DFT results

Task: estimate the PBEsol result for Nb2WMo2 (space group C2/m, #12) (uniaxial [010] strain of +1.2%).
Answer: maximum first-shell bond length around molybdenum 3.234 Å and average strain perpendicular to the loading direction -0.397 %

Q: What does PBE give for Al4P3N (space group P-43m, #215)?
A: The density is 2.518 g/cm^3, the average nearest-neighbour interatomic distance is 2.138 Å, the lattice parameter a is 5.213 Å and the average first-shell bond length around the Al site is 2.010 Å.